When the (001) surface plane of monoclinic ferrous niobate [C2/m] (slab thickness = 17.9 Å) is calculated with HISS, the largest atomic spin magnetic moment is 3.573 μ_B.
When the (0001) surface plane of D019 Co<sub>3</sub>Pt (slab thickness = 8.2 Å) is calculated with TASK, the largest atomic spin magnetic moment is 2.122 μ_B.
We ran HSE06 on TiCr3Te8 [R-3m] and found that its largest atomic spin magnetic moment is 3.232 μ_B.
When a neutral vanadium antisite on the nickel site in orthorhombic Na<sub>2</sub>NiVF<sub>7</sub> [Imma] (supercell size: 44 atoms) is calculated with r2SCAN (remark: not the ground state), the largest atomic spin magnetic moment is 1.972 μ_B.
When the (100) surface of FeHgO [C2/m] (4.3 Å film) is calculated with LDA+U, the largest atomic spin magnetic moment is 3.525 μ_B.
We ran r2SCAN on monoclinic SrMn<sub>2</sub>F<sub>6</sub> [C2/m] (remark: not the ground state) and found that its largest atomic spin magnetic moment is 4.367 μ_B.
We ran AM05 on Mg2PbMnO6 [R3] and found that its largest atomic spin magnetic moment is 2.634 μ_B.
When the neutral point defect U<sub>Ba</sub> in cubic double perovskite Ba<sub>2</sub>UZnO<sub>6</sub> (supercell size: 40 atoms) is calculated with PBEsol (remark: doubtful), the largest atomic spin magnetic moment is 1.269 μ_B.
When the (110) surface plane of cubic barium holmium niobate [Fm-3m] (slab thickness = 8.9 Å) is calculated with HSE06, the largest atomic spin magnetic moment is 3.937 μ_B.
When the (001) surface plane of monoclinic gadolinium disulfide [P2<sub>1</sub>/c] (slab thickness = 11.6 Å) is calculated with PBEsol, the largest atomic spin magnetic moment is 6.923 μ_B.
We ran HISS on the (100) surface plane of tetragonal Cs<sub>2</sub>NiBr<sub>5</sub> [I4mm] (slab thickness = 18.8 Å) and found that its largest atomic spin magnetic moment is 1.290 μ_B.
We ran mTASK on a sheet of MnCr2O8 [P-3] (2 layers) and found that its largest atomic spin magnetic moment is 3.053 μ_B.